DFT results

indium monophosphide, vacancy-H pair (v_P–H_i), net charge +2 e / r2SCAN meta-GGA / Bader atomic charge at a single In site (distance to defect centre: 2.1 Å): 0.84 e / average partial charge from Bader analysis of 2 indium atoms 3.0 Å away from the defect center: 0.78 e / Bader atomic charge at a single In site (distance to defect centre: 3.1 Å): 0.79 e / average partial charge from Bader analysis of 3 phosphorus atoms 3.9 Å away from the defect center: -0.81 e / average partial charge from Bader analysis of 5 phosphorus atoms 4.2 Å away from the defect center: -0.80 e / average partial charge from Bader analysis of 3 phosphorus atoms 4.4 Å away from the defect center: -0.81 e